Task: estimate the r2SCAN meta-GGA result for La3CuHfS7 in P63 (remark: doubtful: it relaxed to a cell whose proportions differ from the given one's by over 8%).
Answer: me* 0.83 mₑ

Task: estimate the rVV10 result for SbPbF7 in P-1 (at 2 GPa).
Answer: me* 1.22 mₑ

Q: What does AM05 give for Cu3AgAl4O8 in R-3m?
A: The me* is 0.64 mₑ.

Q: What does r2SCAN meta-GGA give for orthorhombic CH4N2Se in Pmc2_1 (+1.8% shear strain between [100] and [001])?
A: The me* is 1.90 mₑ.

Task: estimate the MS1 result for monoclinic C7H4BrNSe in P2_1.
Answer: me* 2.36 mₑ

Task: estimate the rev-vdW-DF2 result for orthorhombic C1 O1 in Pnma.
Answer: me* 1.51 mₑ

Task: estimate the r²SCAN+SOC result for triclinic Cl1 Te1 in P-1.
Answer: me* 0.35 mₑ

Q: What does r2SCAN meta-GGA give for Ag3ZrF7 in R3m?
A: The me* is 0.64 mₑ.

Q: What does r2SCAN meta-GGA give for orthorhombic O4 S3 Y4 in Amm2 (at 1.5 GPa)?
A: The me* is 0.37 mₑ.

Task: estimate the AM05 result for monoclinic Lu1 Mg3 N3 O3 Y2 in C2/m (on the lattice of Mg3LuSc2N3O3).
Answer: me* 0.12 mₑ

Task: estimate the SCAN result for Kr in Fm-3m (+2% biaxial strain in the (111) plane).
Answer: me* 0.53 mₑ
Experiment gives unstrained Kr (solid, Fm-3m) an electron mass of 0.5 m_e (from Wannier series of methyl iodide impurity, impurity absorption spectra).

Task: estimate the r2SCAN meta-GGA result for KTl2TaSe4 in I-42m.
Answer: me* 1.11 mₑ

Q: What does DFT (PBEsol) give for orthorhombic Bi1 Br2 Ca8 Sb1 Te4 in C222 (remark: doubtful)?
A: The me* is 0.27 mₑ.

Q: What does vdW-DF-cx give for monoclinic Hf1 Pt2 S6 in C2/m?
A: The me* is 0.60 mₑ.

Task: estimate the DFT-LDA result for cubic C4H12Br4FeAs in F-43m (at 3 GPa).
Answer: me* 6.78 mₑ

Q: What does rVV10 give for C5H4Cl2OS2 in C2/c?
A: The me* is 1.25 mₑ.

Task: estimate the r²SCAN+D3(BJ) result for triclinic C6H11NO2 in P-1 (+0.5% uniaxial strain along [010]) (remark: doubtful: a label or description may not fit the structure that was computed).
Answer: me* 2.38 mₑ

Q: What does r2SCAN meta-GGA give for triclinic CH3N3O2Se in P-1 (remark: doubtful)?
A: The me* is 3.51 mₑ.

Q: What does vdW-DF-cx give for BaCaNH in P63mc (remark: doubtful)?
A: The me* is 3.02 mₑ.

Task: estimate the TASK result for LiAlSe2 in R3m.
Answer: me* 0.26 mₑ

Q: What does r2SCAN meta-GGA give for orthorhombic Al2 Ga3 P4 Sb1 in Imm2 (+4.5% biaxial strain in the (001) plane, other dimensions held)?
A: The me* is 0.13 mₑ.

Task: estimate the mTASK result for monoclinic Br5 K2 Na3 in C2/m.
Answer: me* 0.45 mₑ

Q: What does r²SCAN+rVV10 give for trigonal Bi1 I6 K1 Mg1 in P312 (+1% biaxial strain in the (0001) plane)?
A: The me* is 0.91 mₑ.

Task: estimate the HSE06+D3(BJ) result for triclinic C30H36Br2N2O4 in P-1 (remark: doubtful).
Answer: me* 4.90 mₑ

Task: estimate the DFT (PBEsol) result for trigonal Hg3 Mg5 S7 Se1 in P3m1.
Answer: me* 0.13 mₑ

Q: What does DFT-LDA give for triclinic C7H5Cl2NO2 in P-1 (on the lattice of C7H5Br2NO2) (remark: doubtful)?
A: The me* is 6.45 mₑ.

Q: What does r2SCAN meta-GGA give for hexagonal In1 Mg3 N3 in P6_3/mmc (remark: doubtful: the gap is so narrow that the bands may be inverted)?
A: The me* is 0.78 mₑ.

Task: estimate the HSE03 result for cubic SrSnO3 in Pm-3m (+3% biaxial strain in the (111) plane, other dimensions held).
Answer: me* 0.20 mₑ

Task: estimate the r2SCAN meta-GGA result for orthorhombic Cu2 K1 P1 Se4 in I222 (remark: doubtful).
Answer: me* 0.66 mₑ

Task: estimate the vdW-DF-cx result for MgPb3TeS2Se in P1 (at 0.5 GPa).
Answer: me* 0.27 mₑ

Task: estimate the DFT-LDA result for trigonal Cd3 Mg1 S6 Zn2 in P3m1.
Answer: me* 0.15 mₑ

Task: estimate the rVV10 result for monoclinic C6H7N3O3 in P2_1/c (+1.6% biaxial strain in the (001) plane, other dimensions held) (remark: doubtful).
Answer: me* 4.59 mₑ